First-principles data

| formula | space group | system | theory | remark | result |
|---|---|---|---|---|---|
| Ba<sub>3</sub>NiAu | C2/m | (20-1) facet, outermost layer Ba, subsurface Ba, Ba and Ni | r2SCAN+rVV10 | - | cleavage energy 38.0 meV/Å²; tensile surface stress averaged over directions 0.1 N/m |
| TmNi2Al3(10-10) | P6/mmm | a half layer of Al termination above Ni | r2SCAN meta-GGA | - | work function 4.38 eV |
| germanium (Ge) | - | (110) facet, outermost layer Ge, subsurface Ge | r2SCAN meta-GGA | - | tensile surface stress averaged over directions 0.4 N/m |
| 10H-zinc(II) sulfide | - | lithium substituting for zinc, 2b site at fractional coordinates 1/3, 2/3, 0.1, optimal growth conditions for forming this defect | r2SCAN with HSE06 band edges | further charges may be stable | formation energy with Fermi level in mid gap -0.17 eV |